DFT results

The calcium–silicon complex (Ca_Al–Si_Al) in wurtzite aluminum nitride (q = 0) was studied in r2SCAN (remark: such values missed their lab check, which had only other elements), where its initial-state Al 2p BE shift vs. pristine bulk (one atom, 4.8 Å from defect center) equals -0.34 eV.